With ωB97M-V//PBE0-D3(BJ), we obtain for the gas-phase reaction La(OtBu)3 → La(OH)(OtBu)2 + Me2C=CH2 (remark: not checked against measurements) an enthalpy of activation at 298 K (one step) of 269.7 kJ/mol, a Gibbs activation energy of the one-step reaction at 298 K and 1 bar of 268 kJ/mol, a Gibbs activation energy of the one-step reaction at 500 K and 1 bar of 268 kJ/mol and a Gibbs activation energy of the one-step reaction at 700 K and 1 bar of 267 kJ/mol.
With rev-vdW-DF2//r2SCAN+rVV10, we obtain for SiH2I2 adsorbed on low-cristobalite SiO2(101) with a surface Si–CH3 density of 4.9 nm⁻² (non-dissociative adsorption, θ = 0.61 nm⁻²) (remark: not checked against measurements) an adsorption energy, negative when adsorption is favourable of -0.35 eV.
Calculations on a C atom (bonded to 2 F and C, and to Si of the surface; one of 2 alike) of intact adsorbed hexafluorobutadiene on bare Si(100) slab with p(2×2) dimer buckling (adsorbate coverage of 0.85 per nm²) with PBEsol ΔSCF on r2SCAN+rVV10 geometries (remark: its lab check passed, but had no case like this) yield a BE(C 1s) relative to E_vac of the surface prior to adsorption (single-line experimental calibration) of 293.01 eV.
Calculations on an In atom (in C5H8InO3; bonded to 3 O, and to 2 O of the surface) of the adsorbed product of the step O-In(acac)2* + H2O → O-In(OH)(acac)* + Hacac (earlier: In(acac)3 binds at O-H and loses acac as Hacac) on amorphous InGaZnO4 surface at a coverage of 6.9 OH per nm² (adsorbate coverage of 0.86 per nm²) with PBEsol ΔSCF on r2SCAN+rVV10 geometries (remark: its lab check passed, but had no case like this; one small patch, and a learned potential made the glass; the surface is metastable, as it has a lower form; its calibration, in a metal, may not carry over; the product may have lower forms) yield a BE(In 3d5/2) relative to E_vac of the surface prior to adsorption (single-line experimental calibration) of 449.51 eV.
With r2SCAN on r2SCAN+rVV10 geometries, we obtain for a C atom (bonded to 3 C and Pt) of intact adsorbed Pt(MeCp)Me3 on bare Ir(111) slab (adsorbate coverage of 0.98 per nm²) a ground-state Bader charge of C of -0.12 e, a Bader atomic charge q(C) in the core-hole final state, hole charge counted of -1.20 e and an adsorbate's uptake of Bader electrons in response to core ionisation (overstates the charge transfer) of 0.82.
With harmonic transition-state theory on r2SCAN+rVV10//rev-vdW-DF2, we obtain for the reaction SiH3SiH* → SiH3* + SiH* on Si-terminated tetragonal MoSi2(112) (remark: the same calculation in rev-vdW-DF2 missed its lab check on barriers; the surface itself rearranges) a base-10 logarithm of the per-site reverse rate constant in s⁻¹ at 300 °C and unit coverages of 3.1.
With scalar-relativistic r2SCAN, we obtain for a pair of neutral Tc and Os atoms in vacuum (lowest-energy state found, μ > 0 for Os(δ+) polarity) a permanent dipole moment (PDM) at R = 1.4 Å of -0.42 D, a permanent dipole moment (PDM) at R = 1.5 Å of -0.23 D, a permanent dipole moment (PDM) at R = 1.6 Å of -0.12 D, a permanent dipole moment (PDM) at R = 1.8 Å of -0.27 D and a permanent dipole moment (PDM) at R = 2 Å of -0.95 D.
Calculations on *(CH3)3CNH2 → *(CH3)3CNH + *H over Mo(321) with rev-vdW-DF2 yield a TS N···H distance (bond cleavage) of 1.39 Å, a ν_imag of the transition state (magnitude, slab frozen) of 1252 cm-1, a q_Bader(ads) at the TS of -0.30 e and a ZPVE correction to the forward barrier height of -0.18 eV.
Calculations on the reaction Si-O + H2O → Si-OH + H-O of one molecule with one Si-O bond in Al2SiO5 glass (average of 3 typical bonds) with r2SCAN on r2SCAN+rVV10 geometries (remark: the same calculation in r2SCAN+rVV10 missed its lab check on reaction energies; a learned potential made the glass; the search is unsure in glasses with a metal; at some sites the attacked bond doesn't fully break) yield a Δ_rE relative to the infinitely separated molecule and glass, negative if exoergic of 0.88 eV.
Calculations on the sublimation Zr2(C6H15NSi)2(NMe2)4(s) → Zr2(C6H15NSi)2(NMe2)4(g) (C6H15NSi has SMILES CC(C)(C)[Si](C)(C)[N-2]) (molecular crystal, space group P21/c, Z = 2 in the primitive cell) with rev-vdW-DF2 (remark: this method missed its lab check on differences between like compounds; this functional's sublimation energies depend on the pseudopotentials) yield a sublimation energy at 0 K without ZPE of 154.5 kJ/mol, a subl. enthalpy (298 K) of 151.3 kJ/mol, an intermolecular cohesive energy (molecules fixed in their crystal conformation) of 159.5 kJ/mol and a negative of the monomer deformation energy in the crystal (−E_def) of -5.0 kJ/mol.
With r2SCAN meta-GGA, we obtain for an In atom (bonded to 6 O; 3.40 Å from the defect) at an O vacancy (charge 0; the missing O was bonded to 1 In and 3 Zn; nearest metals In at 1.5 Å, Zn at 1.7 Å, Zn at 2.4 Å, Zn at 2.4 Å and In at 3.4 Å) in amorphous In-Zn oxide (In:Zn = 1:1) (remark: such values missed their lab check, which had only other elements; a learned potential made the glass) a ¹¹⁵In quadrupolar coupling constant C_Q of 244 MHz and an EFG tensor asymmetry of 0.34.
Calculations on a rutile cell of 8 TiO2 formula units with 1 Ti replaced with Al and 1 H inserted interstitially (epitaxial (110) film at a biaxial strain of +2%, most stable of the arrangements tested, P1 structure) with GGA-PBEsol (remark: not checked against measurements) yield a lowest Γ-point optical phonon frequency (25-atom cell, no LO-TO splitting) of 65 cm-1 and a maximum zone-center optical frequency ω_max for the 25-atom cell excluding LO-TO splitting of 3263 cm-1.
Calculations on Cl on O's site in bixbyite In2O3 (Ia-3) (charge +1, atom: O with 4 In at 2.08 to 2.24 Å, 4.3 Å from the defect) with HSE06 ΔSCF on r2SCAN geometries (remark: such values missed their lab check) yield an O 1s core-level binding energy shift from the defect-free crystal of 0.65 eV.
With HSE06 hybrid DFT, we obtain for a vacancy of O next to a vacancy of Ti in anatase TiO2 (I41/amd) (in its lowest form at each charge) (remark: not checked against measurements) a min eig(P_ij), elastic dipole tensor, q = -2, E_F − E_VBM = 0 (positive for expansion) of 6.1 eV, an intermediate principal component of the defect elastic dipole in charge state -2, Fermi energy at the valence-band maximum, positive for a defect that expands the host of 14.7 eV and a highest elastic dipole principal value for the defect with charge -2, Fermi level at the top of the valence band (expansion positive) of 17.9 eV.
With optB88-vdW//rev-vdW-DF2, we obtain for CH3NCH2 adsorbed on Ni/Si-terminated NiSi(010) (axes b < a < c) (remark: the same calculation in rev-vdW-DF2 missed its lab check on binding energies) a ΔG of adsorption at 200 °C and a pressure of 10 Pa, harmonic adsorbate model of -1.02 eV, a ΔG of adsorption at 300 °C and a pressure of 10 Pa, harmonic adsorbate model of -0.74 eV and a ΔG of adsorption at 400 °C and a pressure of 10 Pa, harmonic adsorbate model of -0.46 eV.
Calculations on Cl2-adsorbed hydroxylated m-ZrO2 (-111) surface, 4.5 bridging OH groups/nm² (non-dissociative adsorption, θ = 0.75 nm⁻²) with RPBE-D3//r2SCAN+rVV10 (remark: not checked against measurements; at best metastable, as a reacted form is lower in r2SCAN+rVV10; a bond of the surface opens) yield an adsorption energy, negative when adsorption is favourable of -0.65 eV.